Simulation summary

Within HSE06, gallium replacing aluminum in AlAg₇ (Fm3̄m, #225) (sublattice concentration 1/4) is found to have a substitutional energy of 0.1 eV.